## WMo₆ in Fmmm, -2% (010) biaxial strain
DFT (PBEsol) results
a-axis lattice constant: 3.070 Å
lattice constant b: 4.512 Å
lattice parameter c: 30.44 Å
crystal density: 11.97 g/cc
average nearest-neighbor distance: 2.658 Å
min. W–1NN distance: 2.672 Å

## FeCoPtNi in Pmmm, +2% equibiaxial strain in (001), other strain components zero
PET-OMat-S (machine-learned potential) results
E_strain: 12.47 meV/atom
average in-plane stress (tensile positive): 7.675 GPa

## CuAg₂Sn in Fm3̄m
SevenNet-l3i5 (machine-learned potential) results
E_form: 0.10 eV atom⁻¹

## ordered Hf₀.₅Zr₀.₅O₂ in P4̄m2, +1.5% (001) biaxial strain
DFT (PBE) results
cell volume per atom: 11.6 Å3/atom

## TaVN₂ in P6̄m2, -1% (0001) biaxial strain
DFT (PBEsol) results
cell volume per atom: 9.4 Å3/atom

## Sc₆Ni₇Zn₈Al₈ in Fm3̄m
DFT (PBE) results
largest atomic spin magnetic moment: 0.000 Bohr magnetons

## SrPbSn₂O₆ in P4/mmm
MACE-MPA-0 (machine-learned potential) results
bulk modulus B_0: 141 GPa

## cubic perovskite LaScO3 in Pm-3m
DFT-LDA results
energy per atom referenced to the P3m1 structure: -59.24 meV/atom

## NdLaBr4, sheet
HSEsol results
calculated band gap E_g: 0.00 eV

## Mo₃S₄Se₂, atomically thin sheet, in-plane ε_xx = ε_yy = +0.5%
SevenNet-0 (machine-learned potential) results
remark: without LO-TO splitting
maximum zone-center phonon frequency (no LO-TO splitting): 422 cm⁻¹

## Cu₂AlSb in Pmn2₁, constrained to the Ni₂AlSb lattice
r2SCAN+rVV10 results
calculated band gap E_g: 0.00 eV

## CaTi₂SnO₆ in Fm3̄m
SevenNet-0 (machine-learned potential) results
lowest optical phonon frequency at Γ (imaginary shown as negative): -189.3 cm⁻¹

## L12 Ni3Pt in Pm-3m, +0.75% biaxial strain in the (001) plane
DFT (PBE) results
crystal density: 12.55 g/cc
average nearest-neighbor distance: 2.583 Å
min. Ni–1NN distance: 2.583 Å
maximum first-shell Ni–neighbour separation r_max: 2.603 Å
out-of-plane strain ε_⊥ for the (001) orientation: -0.861 %

## tantalum pentoxide in Cmmm, uniaxial [001] strain of -1.5%
DFT (PBE) results
maximum first-shell O–neighbour separation r_max: 2.231 Å
average transverse strain: 0.111 %

## W₃Nb₄ in R3̄m
PET-OMat-S (machine-learned potential) results
c11: 262.1 GPa
c12: 184.9 GPa
c13: 151.2 GPa
c33: 313.8 GPa
c44: -0.72 GPa

## In₂GeSiO₇ in Cm, +1.5% (100) biaxial strain
MACE-MPA-0 (machine-learned potential) results
lowest optical phonon frequency at Γ (imaginary shown as negative): 97.40 cm⁻¹

## Ru3Pt in Imm2, +1.5% biaxial strain in the (001) plane
DFT (r2SCAN) results
cell volume per atom: 14.2 Å3/atom

## ordered GeS₀.₅Te₀.₅ in Cm, +1% (001) biaxial strain
DFT (PBEsol) results
E_strain: 0.901 meV/atom
average in-plane stress (tensile positive): 0.742 GPa

## YAgOSe in R3m, P = 8 GPa
DFT (PBE) results
calculated band gap E_g: 0.52 eV

## Sc₂GeSiO₇ in Cm, +2.4% (010) biaxial strain
hybrid DFT (HSE06) results
calculated min. direct gap: 6.423 eV

## LaMnSbO₆ in P3̄1c
PBE+U results
E_form: -2.55 eV atom⁻¹

## Ti₄Mo₂BN in P3̄m1
PET-OMat-S (machine-learned potential) results
cell volume per atom: 13.6 Å3/atom

## Pb₃Ge₁₃ in P3m1, P = 4 GPa
DFT (PBE) results
a-axis lattice constant: 4.123 Å
lattice parameter c: 27.57 Å
crystal density: 6.404 g/cc
average nearest-neighbor distance: 2.495 Å
min. Ge–1NN distance: 2.426 Å
maximum first-shell Ge–neighbour separation r_max: 2.724 Å

## IrRhNiAl3 in P4mm
DFT (PBEsol) results
density of states within about 0.2 eV of the Fermi energy: 0.422 states/eV per atom
free-carrier plasma energy averaged over all directions: 4.787 eV
ħω_p,ab: 4.898 eV
direction-averaged resistivity scaling figure of merit (ρ_0λ): 12.55 10⁻¹⁶ Ω m²
product of resistivity and electron mean free path in the ab plane: 13.77 10⁻¹⁶ Ω m²
bulk resistivity × MFP, c direction: 10.65 10⁻¹⁶ Ω m²